LaAg2F11 (space group Ibam) / DFT (r2SCAN) / energy offset between the first and second valence bands 0.05 eV
Cs5Nb2S4Cl9 (space group Immm) / r2SCAN+rVV10 / energy offset between the first and second valence bands 0.99 eV
InGa7N8 (space group Cm) / DFT (r2SCAN) / energy offset between the first and second valence bands 0.00 eV
TlPb2YBr8 (space group P2/m) / r2SCAN+rVV10 / energy offset between the first and second valence bands 0.39 eV
GaSnF5 (space group C2/c) / DFT (r2SCAN) / energy offset between the first and second valence bands 0.22 eV
TiSn7O16 (space group Immm) / DFT (r2SCAN) / energy offset between the first and second valence bands 0.50 eV
Rb2NaMgCl5 (space group Cmc2_1) / r2SCAN+rVV10 / energy offset between the first and second valence bands 0.00 eV
ZrNbO4F (space group P2221) / DFT (r2SCAN) / energy offset between the first and second valence bands 0.00 eV
SrCa3Si2 (space group Pmc21) / DFT (r2SCAN) / energy offset between the first and second valence bands 0.04 eV
Ca4As3 (space group Pbam) / r2SCAN+rVV10 / energy offset between the first and second valence bands 0.11 eV
Ba(C2H2O4)(C2O4)·2H2O (space group C2/c) / r2SCAN+rVV10 / energy offset between the first and second valence bands 0.00 eV
RbLiZn2O3 (space group P42/mnm) / DFT (r2SCAN) / energy offset between the first and second valence bands 0.00 eV
TiRuIrAl (space group F-43m) / DFT (r2SCAN) / energy offset between the first and second valence bands 0.00 eV
C8H7NO2S (space group P21/c) / r2SCAN+rVV10 / energy offset between the first and second valence bands 0.00 eV
C4H8N16O2 (space group P-1) / r2SCAN+rVV10 / energy offset between the first and second valence bands 0.01 eV
BaCaZnSe3 (space group Cmcm) / r2SCAN+rVV10 / energy offset between the first and second valence bands 0.00 eV
Ag3ScCl6 (space group R-3) / DFT (r2SCAN) / energy offset between the first and second valence bands 0.00 eV
KAg(NO3)2 (potassium silver nitrate) (space group P2_1/c) / DFT (r2SCAN) / energy offset between the first and second valence bands 0.00 eV
BaAlH5 (space group Pna2_1) / DFT (r2SCAN) / energy offset between the first and second valence bands 0.00 eV
Ba2ScHO3 (space group P4/nmm) / DFT (r2SCAN) / energy offset between the first and second valence bands 0.00 eV
NH4Zr2(PO4)3 (space group R3c) / DFT (r2SCAN) / energy offset between the first and second valence bands 0.00 eV
AgSc(SeO4)2 (space group C2/m) / DFT (r2SCAN) / energy offset between the first and second valence bands 0.41 eV
C8H7CuIN3 (space group P-1) / r2SCAN+rVV10 / energy offset between the first and second valence bands 0.12 eV
C2H7N3O3 (space group Pna2_1) / r2SCAN+rVV10 / energy offset between the first and second valence bands 0.00 eV
Pb3P6O6N8 (space group P-3) / DFT (r2SCAN) / energy offset between the first and second valence bands 0.51 eV
MgHfO3 (magnesium hafnate) (space group R3c) / DFT (r2SCAN) / energy offset between the first and second valence bands 0.00 eV
RbMgRhF6 (space group Imma) / DFT (r2SCAN) / energy offset between the first and second valence bands 0.03 eV
δ-ZnAu2(CN)4 (space group C2/c) / DFT (r2SCAN) / energy offset between the first and second valence bands 0.00 eV
TlYCl4 (space group C2/c) / r2SCAN+rVV10 / energy offset between the first and second valence bands 0.22 eV
Fr5O6At (space group C2/m) / r2SCAN+rVV10 / energy offset between the first and second valence bands 0.00 eV
NaBa4Al2B8O18Br3 (space group P42nm) / DFT (r2SCAN) / energy offset between the first and second valence bands 0.00 eV
Pb2AcPaS6 (space group R3) / r2SCAN+rVV10 / energy offset between the first and second valence bands 0.05 eV